{"formula": "cobalt disilicide", "sg": "Fm-3m", "case": "fluorite, sheared on the (111) plane in the [1-10] direction, all other stresses relaxed to zero", "xc": "r²SCAN", "remark": "past the first instability in r2SCAN", "minimum Si–Si distance at maximum stress among atoms that are neighbors in the unstrained crystal [Å]": 2.35, "longest Si–Si bond length at peak stress (bonds as defined in the unstrained crystal) [Å]": 3.63, "shortest Co–Si bond length at peak stress among bonds present in the unstrained crystal [Å]": 2.29, "max. Co-Si interatomic distance at max. stress (zero-strain neighbor list) [Å]": 2.50}